Computed values

1. TaNbMo4P6 in P-6m2, neutral Mo vacancy (site 1 of 2), 48-atom cell, from the pure elements: HSE06 (remark: doubtful: it includes the strain energy of another functional's geometry) defect formation energy 2.86 eV
2. rock-salt hafnium(IV) carbide, neutral N interstitial, carbon-rich, 54 atoms/cell: vdW-DF-cx (remark: doubtful: it includes the strain energy of another functional's geometry) defect formation energy 2.91 eV
3. Zr6RuBi2 in P31m, neutral Bi vacancy, 27-atom cell, from the pure elements: r2SCAN defect formation energy 3.57 eV
4. LaTlI, neutral La vacancy in a sheet, 24-atom supercell, elemental reference states: HSE06 (remark: doubtful: it includes the strain energy of another functional's geometry) defect formation energy 3.68 eV
5. caesium magnesium bromide (CsMgBr3) in P6_3/mmc, hexagonal, neutral Cs vacancy, 30-atom supercell, elemental reference states: r2SCAN defect formation energy 5.59 eV
6. Mg2Cd5Se2Te5 in Cm, monoclinic, neutral Se vacancy (next to 1 Cd and 3 Mg), 42-atom supercell, elemental reference states: LAK (remark: doubtful: it includes the strain energy of another functional's geometry) defect formation energy 3.66 eV
7. InGa7P7As in Cm, monoclinic, neutral As antisite on the P site (site 3 of 4), 32-atom supercell, elemental reference states: r²SCAN+rVV10 (remark: doubtful: it includes the strain energy of another functional's geometry) defect formation energy 0.14 eV
8. Ga6Al2P3As5 in Pm, monoclinic, neutral As antisite on the Al site (site 2 of 2), 32-atom supercell, elemental reference states: LDA (remark: doubtful: it includes the strain energy of another functional's geometry) defect formation energy 2.44 eV
9. ScNi4Cu in F-43m, cubic, neutral Sc vacancy, 24-atom supercell, elemental reference states: HSE06 (remark: doubtful: it includes the strain energy of another functional's geometry) defect formation energy 5.28 eV
10. MgScPt4Si2 in Amm2, orthorhombic, neutral Mg antisite on the Si site (9-fold site), 24-atom supercell, elemental reference states: TM (remark: doubtful: it includes the strain energy of another functional's geometry) defect formation energy 1.13 eV
11. YPt4GaAl2 in R-3m, rhombohedral, neutral Al antisite on the Ga site, 32-atom supercell, elemental reference states: r2SCAN defect formation energy -1.03 eV
12. Rb2ZnAsH in P2_1/m, monoclinic, neutral Rb vacancy (17-fold site), 30-atom supercell, elemental reference states: LDA (remark: doubtful: it includes the strain energy of another functional's geometry) defect formation energy 2.33 eV